First-principles data

Compound; System; Method; Remark; Result
Ge-substituted cubic BN (F-43m) ([Ge] = 1.3×10²¹ cm⁻³, 1.56% of N sites); regular array of uncharged dopant atoms, r2SCAN-optimized cell of the undoped host, site point group 3m, spin-orbit effects omitted; LAK on r2SCAN geometries; "not checked against measurements; another form is close in energy, and other methods may prefer it"; "computed mean energy of the second-lowest minority-spin impurity band in the gap above the valence band edge 3.02 eV; computed lower edge of the second-lowest minority-spin impurity band in the band gap relative to the VBM 2.78 eV; computed E_top − E_VBM of the second-lowest minority-spin impurity band in the gap 3.25 eV; occupation of the second minority-spin in-gap impurity band counted up from the lowest 0.0 %; Ge site projection of the second-lowest impurity band in the minority-spin gap 36 %; fraction of the second-lowest minority-spin in-gap impurity band localized on the neighbors of Ge 30 %"
4H-SiC:Be (P63mc, [Be] = 3.0×10²¹ cm⁻³, 6.25% of C sites); neutral dopants periodically arranged on quasi-cubic sites (4 Si neighbors, symmetry 3m), undoped lattice constants from r2SCAN, SOC omitted; LAK on r2SCAN geometries; "not checked against measurements; another form is close in energy, and other methods may prefer it; the valence band edge is ill-defined"; "computed mean energy of the second-lowest minority-spin impurity band in the gap above the valence band edge 1.01 eV; computed lower edge of the second-lowest minority-spin impurity band in the band gap relative to the VBM 0.68 eV; computed E_top − E_VBM of the second-lowest minority-spin impurity band in the gap 2.33 eV; occupation of the second minority-spin in-gap impurity band counted up from the lowest 81 %; Be site projection of the second-lowest impurity band in the minority-spin gap 30 %; fraction of the second-lowest minority-spin in-gap impurity band localized on the neighbors of Be 33 %"
4H-SiC:Tl (P63mc, [Tl] = 3.0×10²¹ cm⁻³, 6.25% of Si sites); periodic neutral impurity centers of 3m symmetry, hexagonal site with a first shell of 4 C, pristine r2SCAN lattice vectors, non-SOC calculation; HSE06 on r2SCAN geometries; "not checked against measurements; another form is close in energy, and other methods may prefer it; the valence band edge is ill-defined"; "computed mean energy of the second-lowest minority-spin impurity band in the gap above the valence band edge 0.96 eV; computed lower edge of the second-lowest minority-spin impurity band in the band gap relative to the VBM 0.19 eV; computed E_top − E_VBM of the second-lowest minority-spin impurity band in the gap 1.42 eV; occupation of the second minority-spin in-gap impurity band counted up from the lowest 22 %; Tl site projection of the second-lowest impurity band in the minority-spin gap 23 %; fraction of the second-lowest minority-spin in-gap impurity band localized on the neighbors of Tl 55 %"
4H-SiC:Zn (P63mc, [Zn] = 1.3×10²¹ cm⁻³, 2.78% of C sites); periodic neutral impurity centers of 3m symmetry, hexagonal site with a first shell of 4 Si, pristine r2SCAN lattice vectors, non-SOC calculation; TASK on r2SCAN geometries; "not checked against measurements; another form is close in energy, and other methods may prefer it"; "computed mean energy of the second-lowest minority-spin impurity band in the gap above the valence band edge 1.69 eV; computed lower edge of the second-lowest minority-spin impurity band in the band gap relative to the VBM 1.43 eV; computed E_top − E_VBM of the second-lowest minority-spin impurity band in the gap 2.45 eV; occupation of the second minority-spin in-gap impurity band counted up from the lowest 80 %; Zn site projection of the second-lowest impurity band in the minority-spin gap 30 %; fraction of the second-lowest minority-spin in-gap impurity band localized on the neighbors of Zn 30 %"
Mg-doped 3C-SiC (F-43m) with 6.25% of the Si sites substituted (3.0×10²¹ cm⁻³); periodic charge-neutral doping, pristine r2SCAN lattice constants, SOC not included; r2SCAN meta-GGA; "not checked against measurements; its carriers are neither clearly free nor bound; the valence band edge is ill-defined"; "computed mean energy of the second-lowest minority-spin impurity band in the gap above the valence band edge 0.48 eV; computed lower edge of the second-lowest minority-spin impurity band in the band gap relative to the VBM 0.32 eV; computed E_top − E_VBM of the second-lowest minority-spin impurity band in the gap 0.70 eV; occupation of the second minority-spin in-gap impurity band counted up from the lowest 5 %; Mg site projection of the second-lowest impurity band in the minority-spin gap 5 %; fraction of the second-lowest minority-spin in-gap impurity band localized on the neighbors of Mg 46 %"